Simulation summary

| Formula | Case | Theory | Remark | Metastable (+/0) charge transition level above the VBM [eV] |
|---|---|---|---|---|
| baddeleyite-type HfO2 | strontium-on-hafnium substitution neighboring a carbon-on-oxygen substitution | r2SCAN | the host may rearrange around C_O–Sr_Hf(+1) | 2.58 |